Calculated properties

HfSi₅N₈ [#82], +3% biaxial strain in the (001) plane; PBEsol; strain energy 15.68 meV/atom; mean in-plane normal stress in the tension-positive convention 8.342 GPa
RuPd₃Ir₂Si₃ [#38]; r2SCAN; atomic volume 14.1 Å³ per atom
Ta₃Hf₄ [#139]; LDA; average DOS within approximately ±0.2 eV of the Fermi level 1.667 states/eV per atom
InGaMgO4 [R3m]; SevenNet-l3i5 (machine-learned potential); bulk modulus B 143 GPa
Mg₃RhO₆ [#148]; v2-sregTM (remark: doubtful: a missing or small moment may come from starting with too little spin, or none); average DOS within approximately ±0.4 eV of the Fermi level 0.641 states/eV per atom
ScTiPd [#189]; HSE06; calculated energy gap 0.00 eV
Mn₂AlGaN [#123]; PBEsol; elastic stiffness constant C33 274.8 GPa; elastic stiffness constant C44 46.52 GPa; highest spin magnetic moment among all atomic sites 2.287 μB; magnetocrystalline anisotropy per atom (positive favours an easy axis over an easy plane) 0.163 meV/atom; magnetocrystalline anisotropy energy density (positive for an easy axis) 2.267 MJ/m³; μ_orb of the most magnetic element 0.003 μB
LaCuO₃ [#221]; RPA@r²SCAN; heat of formation -2.13 eV atom⁻¹
YbPd2Pt [P4/mmm], +1.6% biaxial strain in the (001) plane, other dimensions held; r²SCAN+D3(BJ)-ATM (remark: doubtful: the average over energy may be far from the value at the Fermi level itself, and can even change the other way); average DOS within approximately ±0.2 eV of the Fermi level 4.643 states/eV per atom
BiSe₂ [#2], at 4 GPa; rVV10; cell length a 4.031 Å; b-axis lattice constant 5.671 Å; lattice parameter c 7.746 Å; crystallographic density D_x 7.479 g/cm^3; ⟨d_NN⟩ 2.654 Å; distance from bismuth to the closest atom in its first coordination shell 2.755 Å
Zr₂FeIr₂CoAl₂ [#115], +1.5% uniaxial strain along [001]; r2SCAN (remark: doubtful: the cells may be in different spin or electronic states, so their differences needn't come from the stated change); magnetic moment 0.08 μ_B/atom
Ti₅Al [#65], +1.6% biaxial strain in the (001) plane; EAM (force field); strain energy 3.447 meV/atom; mean in-plane normal stress in the tension-positive convention 1.910 GPa
K2GeBr6 [I4/m], on the lattice of K2GeCl6; r2SCAN; ⟨d_NN⟩ 2.623 Å; mean radius of the first coordination shell around the bromine site 2.447 Å
TiCoAl [P-62m]; SevenNet-l3i5 (machine-learned potential) (remark: without LO-TO splitting); maximum zone-center phonon frequency (no LO-TO splitting) 379 cm^-1
Ag₂Se [#63]; SevenNet-l3i5 (machine-learned potential) (remark: doubtful: it relaxed to a cell whose proportions differ from the given one's by over 8%); bulk modulus B 23 GPa
WNi₂Si₃ [#26], +1.5% biaxial strain in the (100) plane; PBEsol; atomic volume 12.9 Å³ per atom